crystal & case & functional & result \\
\hline
reaction intermediate for Si–O bond cleavage by F⁻ in Si(OH)$_3$-OSiH$_3$ (SiO$_2$ cluster model) in aqueous solution & no further explicit waters, etchant at 1 mol/L, associative path; at this point: adduct & ωB97M-V/SMD//B3LYP-D4 & Wiberg bond order between the central Si and the leaving O 0.55; partial charge on the central Si from IAO population analysis 1.90 e; IAO-derived partial atomic charge on the O being displaced -1.05 e; WBI of the newly formed Si–F bond 0.45 \\
fifth transition state in the aqueous cleavage of the Si-O bond of Si(OH)F2-OSiH3 (a cluster model of SiO2) by two HF & 3 further explicit waters, etchant at 1 mol/L, its parts already together, associative path; at this point: H transfer & ωB97M-V/SMD//B3LYP-D4 & Wiberg bond order between the central Si and the leaving O 0.46; partial charge on the central Si from IAO population analysis 1.99 e; IAO-derived partial atomic charge on the O being displaced -0.91 e \\